Simulation summary

According to r²SCAN, a random alloy of Zn0.933Ca0.067Se in F-43m has a mixing energy of 19.2 meV/atom, a regular solution parameter Ω of 0.618 eV per shared site, a crystallographic density D_x of 5.06 g/cm^3 and a (V − V_Vegard)/V_Vegard of -0.2 %.
According to r²SCAN, the (0001) surface of Zr5CuSn3 in P63/mcm (ending in Zr2Cu over Zr3Sn3) has a work function Φ of 3.08 eV.
At the r²SCAN level, In3GaP4 in P-43m shows a shortest Ga–P bond length of 2.40 Å and a shortest In–P bond length of 2.55 Å.
According to r²SCAN+U, the (010) surface of BaMnF4 in Cmc21 (ending in F over F and Ba, from the bulk band edges) has a valence band maximum below the vacuum level of 5.73 eV.
According to r²SCAN, the Ge2TeSe (0001) surface in R-3m (terminated by a half layer of Ge over Te, from the bulk band edges) has a conduction band minimum below the vacuum level of 3.96 eV.
According to r²SCAN+rVV10, Ca2BN in C2/m has an exfoliation energy (E_exf) of 79.2 meV Å⁻², a layer exfoliation energy (ΔE_exf) of 243 meV/atom, a density of states D(E_F) of the free-standing layer of 0.54 per eV per atom, a Φ_monolayer of 3.60 eV and an overall nucleus-to-nucleus thickness of the 2D sheet of 3.47 Å.
According to r²SCAN+rVV10 with HSE06 band edges, As-site Si in KLi2AsSe4 in I-42m (remark: further charges may be stable) has an unpaired electron count at charge 0 of 1 and an unpaired electron count at charge -1 of 0.00.
According to r²SCAN, a neutral vacancy on the Al sublattice in Nb4AlC3 MAX phase (Al-rich growth conditions) has an E_f of 2.18 eV.
At the r²SCAN level, the Ta4Zn3 (10-10) surface in P6/mmm (terminated by a half layer of Ta over Ta2Zn) shows a work function Φ of 4.02 eV.
At the r²SCAN+rVV10 with HSE06 band edges level, Cd on Te's site in wurtzite CdTe in P63mc shows a zero-phonon line for hole capture in charge state +1 of 0.85 eV, a relaxation energy for hole capture in charge state +1 of 0.41 eV, a mean phonon energy of the q → q + 1 hole-capture transition with q = +1 of 11 meV, a HR factor S, lower limit (h⁺ capture, charge state +1) of 35.7, a classical energy barrier for hole capture by multiphonon emission at charge +1 of 0.12 eV and a photoluminescence peak energy for radiative recombination of a valence-band hole with the defect in charge state +1 of 0.44 eV.
At the r²SCAN level, the TbRhIn5 (112) surface in P4/mmm (terminated by 2 In over TbRhIn) shows an azimuthally averaged tensile surface stress of 1.9 N/m.
According to r²SCAN, the (001) surface of Sc3Ni2Si3 in Cmcm (ending in ScSi over Sc and, on the other side, ending in Sc over Ni) has an averaged surface energy E_surf of 1.60 J m-2 and a mean direction-averaged surface stress (tensile positive) of 1.0 N/m.
According to r²SCAN+rVV10, the Hg5TeSe4 (10-11) surface in P3m1 (terminated by Hg over Se, Hg, Hg and Se and, on the other side, terminated by Se over Hg and Se) has an averaged surface energy E_surf of 0.38 J m-2 and a mean direction-averaged surface stress (tensile positive) of 0.4 N/m.
According to r²SCAN+rVV10, the (001) surface of CdZnTe2 in P-4m2 (ending in half a plane of Cd over Te, from the bulk band edges) has a valence band maximum below the vacuum level of 5.11 eV.
At the r²SCAN+rVV10 with HSE06 band edges level, Se vacancy in Ba2AsSe3Br in Pnma (site 8d at 0.21 0.0 0.42) (remark: further charges may be stable) shows a ZPL of the conduction-band-to-defect transition (initial charge state +1) of 1.67 eV, a lattice relaxation energy for electron capture by the +1 charge state of 0.52 eV, a mean energy of the phonons coupled to electron capture by a center of charge +1 of 19 meV, a lower bound to the Huang-Rhys S factor for electron capture at a centre in charge state +1 of 27.7, a classical electron capture barrier for charge state +1 of 0.63 eV and a PL peak position for radiative electron capture by the +1 charge state of 1.15 eV.
At the r²SCAN with HSE06 band edges level, O-site N in ZnPt3O6 in Cmmm (frac. coords [0.21, 0.37, 0], Wyckoff 8p) shows a (0/-1) thermodynamic transition level above the valence band edge of 0.22 eV and a (0/-1) thermodynamic transition level below the conduction band edge of 1.01 eV.
At the DD-RSH-CAM level, a Zn antisite on the Se site in MgZnSe2 in I-42d (remark: further charges may be stable) shows a (+4/+2) thermodynamic transition level above the valence band edge of 0.76 eV, a (+4/+2) thermodynamic transition level below the conduction band edge of 3.08 eV, a (+2/+1) thermodynamic transition level above the valence band edge of 2.31 eV, a (+2/+1) thermodynamic transition level below the conduction band edge of 1.53 eV, a (+1/0) thermodynamic transition level above the valence band edge of 2.43 eV and a (+1/0) thermodynamic transition level below the conduction band edge of 1.41 eV.
According to r²SCAN+rVV10, AlGeS in R-3m has a mean atomic volume of 22.1 Å³ per atom.
At the HSE06 level, the SrNb2O6 (001) surface in P2_1/c (terminated by 2 O over Sr, from the bulk band edges) shows a conduction band minimum below the vacuum level of 3.10 eV.
At the r²SCAN with HSE06 band edges level, Zr-site Cr in Sr7Zr(BO3)6 in R-3 (in the growth environment that most promotes this defect) shows a ΔE_f(q = +2) with the Fermi energy at the VBM of -0.33 eV, a ΔE_f(q = +1) with the Fermi energy at the VBM of -0.08 eV, a ΔE_f(q = 0) with the Fermi energy at the VBM of 0.82 eV, a ΔE_f(q = -1) with the Fermi energy at the VBM of 2.68 eV and a ΔE_f(q = -2) with the Fermi energy at the VBM of 7.83 eV.
At the r²SCAN level, the (101) surface of Ba2PdO2F2 in I4/mmm (ending in half a plane of PdO over F) shows an E_surf of 0.63 J m-2.
According to r²SCAN with HSE06 band edges, N-site C in GaAl3N4 in Pm (Wyckoff position 1a at (0.39, 0, 1.0), chemical potentials most favourable to the defect) has a formation energy with the Fermi level at midgap of 2.68 eV.
According to r²SCAN, the Zr6ON (0001) surface in R32 (terminated by O over 3 Zr and O and, on the other side, terminated by 3 Zr over N, 3 Zr and N) has an averaged surface energy E_surf of 1.84 J m-2 and a mean direction-averaged surface stress (tensile positive) of 0.6 N/m.
At the r²SCAN with HSE06 band edges level, Sn-site Al in inverse spinel Mg2SnO4 in Imma (remark: further charges may be stable) shows a (0/-1) thermodynamic transition level above the valence band edge of 2.01 eV and a (0/-1) thermodynamic transition level below the conduction band edge of 2.46 eV.